Simulation summary

Formula  Symmetry  System  Theory  Remark  Result
α-cristobalite SiO2(101) with 4.9 Si-CH3 per nm²  -  etch step (*O)3Si(CH3) + HF(g) + H2O(g) → (*O)2SiF(CH3) + *OH + H2O(g) (HF breaking the Si-O back bond, with H2O as the proton's relay), 1.63 nm² surface cell  rev-vdW-DF2//r²SCAN+rVV10  r2SCAN+rVV10 missed its lab check on barriers  activation barrier (from the adsorbed state) 1.36 eV; transition-state energy (relative to the separated reactants) 0.49 eV; reverse barrier (from an intermediate) 0.06 eV
hydroxyl-covered monoclinic HfO2(-111) with OH densities of 2.3 nm⁻² (terminal) and 2.3 nm⁻² (bridging)  -  surface Hf atom (bonded to 6 O, and to N of the adsorbate; 1.8 Å below the adsorbate-free surface's top heavy atom; one of 2 alike) beside the adsorbed product of the step O-H* + Sb(NMe2)3 → O-Sb(NMe2)2* + HNMe2, adsorption density 0.76 nm⁻²  HSE06 ΔSCF on r²SCAN+rVV10 geometries  its lab check passed, but had no case like this; its calibration, in a metal, may not carry over; the product may have lower forms; less sure, as electrons probably drifted into a level that the hole pulls down; less sure for a transition metal in a compound  core-level Hf 4f7/2 binding energy (from the vacuum level of the adsorbate-free surface, calibrated to one measured line) 21.33 eV
trisilylamine adsorbed on GaN(0001), with OH on three in four of the top Ga atoms and H2O on the rest  -  coverage 0.95 per nm², intact  r²SCAN+rVV10  the slab has an unscreened polarization field; the surface is metastable, as it has a lower form  net Bader charge on the adsorbate 0.02 e; vacuum level shift on adsorption 0.07 eV
elementary step CH3CH2I* → CH3CHI* + H* on C2H5-covered Ru(0001) with 4.9 preadsorbed C2H5 per nm²  -  surface cell area 1.02 nm²  RPBE//rev-vdW-DF2  the layer has a lower arrangement that the search missed; the barrier may be too high, as the path starts above the reactants' lowest state; the layer rearranges into a higher form than its reference, and a lower one may exist; the search may have missed a lower arrangement of the layer; a reactant or product has no intact minimum  energy of the transition state relative to the gas-phase reactant 2.46 eV
gas-phase dissociative ionization e⁻ + Sb(OH)(OiPr)2 → Sb(OiPr)2⁺ + OH + 2 e⁻  -  -  B2GP-PLYP-D3(BJ)//ωB97X-D3(BJ)  not checked against measurements  thermochemical threshold energy at 0 K 10.41 eV
trigonal W2C  P-31m  Cl bound to the W vacancy, V_W-trapped Cl, 3 W/5 C coordination, host C relaxed away from lattice sites, V_W formation counted, referenced to Cl2(g) and pure W  RPBE on rescaled r²SCAN geometries  not checked against measurements  solution energy (without zero-point energy) 3.40 eV; solution energy (with zero-point energy from r2SCAN) 3.45 eV
the aqueous cleavage of the Ga-Sb bond of Ga(OH)2(H2O)-SbH2 (a cluster model of GaSb) by HF  -  3 further explicit waters, etchant at 1 mol/L, a path on which the metal first binds the new group  ωB97M-V/SMD//B3LYP-D4  this method missed its lab check; includes the metal's uptake of water; the metal may hold too few waters  Gibbs energy of the second intermediate relative to the separated reactants (with the bond broken and a new group other than water on the metal, 25 °C) 52.7 kJ/mol; Gibbs energy of the third transition state relative to the separated reactants (H transfer, 25 °C) 70.5 kJ/mol
3C-SiC  F-43m  Pt on Si's site, 3C polytype, charge 0, spin 1, about Cs symmetry, nucleus: Pt with 4 C at 2.04 to 2.05 Å, part of the defect and with the most spin  r²SCAN on HSE06 geometries  the ground state is unsure  net spin on the atom (in its Voronoi cell) 0.546 electrons
Si(111) surface with each topmost Si atom capped by a single OH  -  etch step (*Si)3Si(OH) + HCl(g) → (*Si)3SiCl + H2O(g) (HCl replacing OH), 1.15 nm² surface cell  HSE06-D3(BJ)//r²SCAN+rVV10 with a CCSD(T) cluster correction  r2SCAN+rVV10 missed its lab check on barriers; a higher saddle may lie on the way; the saddle covers only a later part of the step  activation barrier (from the adsorbed state) 0.60 eV
gaseous ZnCl(O2CH)  -  name: chloro(formato)zinc  r²SCAN-D4//ωB97X-D3(BJ)  not checked against measurements; this method's vertical and adiabatic electronic energies are in an impossible order, so at least one is poor  vertical ionization energy 10.57 eV; adiabatic ionization energy (the cation is rearranged) 10.64 eV
wurtzite AlN  P63mc  hafnium substitutional on aluminum adjacent to a hydrogen interstitial defect, charge -1, spin 1/2, about C1 symmetry, nucleus: N with 4 Al at 1.86 to 1.91 Å, 3.62 Å from the atom with the most spin  r²SCAN on HSE06 geometries  in a test radical the isotropic part was over 25% off the all-electron value  isotropic ¹⁴N hyperfine coupling a 29.0 MHz; axial ¹⁴N hyperfine coupling b (A∥ = a + 2b) 1.89 MHz
HfZrO4  Pc  Fe on Hf's site, net spin 6 μB at charge 0 and 5 μB at charge -1  HSE  the same atoms are lower as another defect; the spin is unsure; such values missed their lab check  effective phonon energy (charge 0, along the 0/-1 configuration coordinate) 29 meV; relaxation energy (charge -1, from the geometry of charge 0) 1.31 eV; Huang Rhys factor (charge -1, from the geometry of charge 0) 35; effective phonon energy (charge -1, along the 0/-1 configuration coordinate) 32 meV; emission width at 0 K (electron capture at charge 0) 0.55 eV
reaction Sc(Me-amd)Cp2* → Sc(cyclo[CCHCHCHCH])(Me-amd)(Cp)* + H* on Sc/Si-terminated ScSi(010) (axes c < a < b)  -  Me-amd: N,N'-dimethylacetamidinate  harmonic transition-state theory on r²SCAN+rVV10//rev-vdW-DF2  the same calculation in rev-vdW-DF2 missed its lab check on barriers  log10 of the reaction probability per collision from the gas (300 °C) 0.0
amorphous InGaZnO4  -  reaction Zn-O + CH3OH → Zn-OCH3 + H-O of one molecule with one Zn-O bond, at one 1.97 Å bond picked for a low transition state, with the attacked Zn bonded to 4 O, and the leaving O to 2 Zn and 2 In at angles of 84°, 113° and 166° to the bond  r²SCAN on r²SCAN+rVV10 geometries  not checked against measurements; a learned potential made the glass; other bonds change too; the search is unsure in glasses with a metal  energy of the molecule beside the bond before it reacts (relative to the free gas and the empty glass) 1.31 eV
zinc-blende InP  -  oxygen substitutional on phosphorus, charge +1, Td symmetry, local vibrational mode: the only one, 3-fold degenerate, in a phonon gap  RPBE at r²SCAN's lattice  its lab check passed, but had no case like this  harmonic wavenumber (64-site cell, one k-point) 263 cm-1
short-circuited VN(001)/BaTiO3(001)/VN(001) heterostructure with BaTiO3 in the tetragonal P4mm phase  -  16 cation planes thick, ending in TiO2 below and BaO above, rock-salt VN strained to fit the film, abrupt single-domain model, polarized toward the top interface  r²SCAN+rVV10  the same calculation in HSE06 missed its lab check; carriers spilled into the film in r2SCAN+rVV10, so barriers and fields reflect a pinned band edge, not the interface  electron barrier (interface that the polarization points away from) -0.15 eV; electron barrier (interface that the polarization points toward) -0.06 eV; hole barrier (interface that the polarization points away from) 2.38 eV; hole barrier (interface that the polarization points toward) 2.29 eV
interstitially incorporated H2 molecule in amorphous indium-zinc oxide (In:Zn molar ratio of 1:3)  -  mean over near-void sites  r²SCAN + transition-state theory  a learned potential made the glass; not checked against measurements  log10 of the lowest-barrier hop's rate per second (charge 0, H2 moves to another place, at 100 °C) 0.3
pristine GaAs(110) surface with −1.5% strain applied in the surface plane  -  reaction AsH3(g) → AsH2* + H* (dissociative adsorption; AsH2 goes to the Ga atom and H to the As atom) at two bonded surface atoms (bare Ga and bare As), 1.31 nm² surface cell  r²SCAN+rVV10  -  length of the new As-Ga bond in the product 2.43 Å; length of the new H-As bond in the product 1.55 Å
monoclinic Ga2O3  -  titanium substitutional on gallium adjacent to a hydrogen interstitial defect, charge +1, spin 1/2, on the Ga site with 6 O at a mean 2.00 Å, about C1 symmetry, nucleus: Ga with 4 O at 1.83 to 1.86 Å, 3.33 Å from the atom with the most spin  r²SCAN on HSE06 geometries  -  net spin on the atom (in its Voronoi cell) 0.003 electrons
Al2O3 (amorphous, 7.2 surface F per nm²)  -  Cl atom (bonded to Si, and to Al of the surface) of intact adsorbed SiHCl3, adsorption density 0.90 nm⁻²  r²SCAN ΔSCF on r²SCAN+rVV10 geometries  its lab check passed, but had no case like this; one small patch, and a learned potential made the glass; the surface is metastable, as it has a lower form; at best metastable, as a reacted form is lower  core-level Cl 2p3/2 binding energy (from the vacuum level of the adsorbate-free surface, calibrated to one measured line) 207.02 eV
rhombohedral ordered PbZr0.5Ti0.5O3  R3m  nickel substitutional on titanium, atoms exchanged with reservoirs of the pure elements  rev-vdW-DF2 with HSE06 band edges  not checked against measurements  formation energy with Fermi level in mid gap 7.08 eV; most stable charge with Fermi level in mid gap -2 e
Si-terminated CoSi2(111)/Ta-terminated TaN(0001) (WC type) coincidence interface with Mg on the Co site  -  1 solute per 0.86 nm², 7:12 surface unit cell match, twist angle 10.9°, TaN strain -2.2% and -2.2%  r²SCAN  not checked against measurements; an idealized interface, with no sites tried inside the TaN  segregation energy from its most stable form, off the lattice sites beside an empty Co site, in bulk CoSi2 (negative if bound) (most stable site) -1.47 eV
ZnSnO3 in the amorphous state  -  reaction Sn-O + HF → Sn-F + H-O of one molecule with one Sn-O bond, breaking one 2.05 Å bond, chosen for its low saddle-point energy, between an attacked Sn with 6 O ligands and a leaving O linking 3 Sn at 109° and 144° to the bond  transition-state theory on r²SCAN+rVV10  not checked against measurements; a learned potential made the glass; the search is unsure in glasses with a metal; rough, as the saddle's unstable mode wasn't resolved; the attacked bond doesn't fully break; no tunnelling or back reaction  log10 of the rate constant in s⁻¹ (once the molecule is beside the bond, 400 °C) 11.1; log10 of the rate constant in s⁻¹ (once the molecule is beside the bond, 900 °C) 11.8